Ga6PtRu5 (Immm), (123) slab / RPBE / surface energy per unit area: 1.4 J/m^2
γ-TiAl (P4/mmm), (001) surface / DFT (r2SCAN) / surface energy per unit area: 2.3 J/m^2
CCaN2 (R-3m) / hybrid DFT (HSE06) / magnetization M: 0.0 μB per atom
CrB-type YSi (Cmcm), (111) surface / DFT (r2SCAN) / vacuum work function: 3.6 eV
Pd3SbSn2 (Cmcm) / r2SCAN+rVV10 / bulk elastic modulus: 124 GPa
Sc2SiS (I41/amd) / DFT (r2SCAN) / bulk elastic modulus: 89 GPa
B4Ce2Ir3Ru3 (P2/m), (201) slab / DFT (r2SCAN) / surface energy per unit area: 2.5 J/m^2
CuGeHf (I4/mmm) / DFT (r2SCAN) / root mean square Fermi velocity: 6.99 10⁵ m/s / plasma frequency for light polarized along a: 4.62 eV / unscreened plasma frequency along b: 4.62 eV / plasma energy along the c direction: 3.90 eV
K2MgWO2(PO4)2 (P1) / hybrid DFT (HSE06) / theoretical smallest direct gap: 4.76 eV
BrSY (Pmmn) / r2SCAN+D4 / mean atomic volume: 30 Å^3/atom
Tc2VZr (Fm-3m) / DFT (r2SCAN) / max. atomic moment: 0.24 μB / saturation magnetisation μ_0M_s: 0.01 T / absolute value of the spin polarization at EF: 2 %
CaCu2Sn2 (C2/m) / DFT (r2SCAN) / density: 6.36 g/cm3 / signed distance to the hull of all other phases (positive above): -12 meV atom⁻¹ / cohesive energy Ec: 3.62 eV atom⁻¹ / DOS at EF: 0.34 per eV per atom
CTiV2 (Cmcm), Cl in dilute solid solution / DFT (r2SCAN) / ΔH_sol(Cl on C site): -0.65 eV / C-site substitutional solution enthalpy of Cl at solute saturation: 2.13 eV / relaxation volume of Cl on the C site: 7.2 Å3
CaHfN2 (I4_1/amd) / DFT (r2SCAN) / density: 7.95 g/cm3 / signed distance to the hull of all other phases (positive above): 114 meV atom⁻¹ / cohesive energy Ec: 6.21 eV atom⁻¹
Sb2Se5Sn2 (P-3m1) / HSE06+D3 / theoretical band gap: 0.3 eV
BaP10Si7 (P1) / DFT (r2SCAN) / ion-clamped dielectric constant (r²SCAN): 10.01